Calculations on LaAu3Zn2 (space group P6/mmm) with DFT (r2SCAN) yield an enthalpy of formation of -0.52 eV/atom.